First-principles data

compound & space group & system & functional & calculated occupied-unoccupied gap [eV] \\
\hline
In7P2As4Sb & P1 & neutral As vacancy (site 3 of 4), 42-atom cell & GGA-PBEsol & 0.000 \\
Pb8Se3Te5 & P2/m & neutral Te vacancy (site 1 of 3), 32-atom cell & GGA-PBEsol & 0.000 \\
ordered Ta₀.₂₅Nb₀.₇₅As₀.₁₂₅P₀.₈₇₅ & #6 & neutral missing P atom (V_P) (site 2 of 7), 32 atoms per supercell & GGA-PBEsol & 0.000 \\
HgSnS & P-1 & neutral S vacancy, 36-atom cell & HSE & 0.000 \\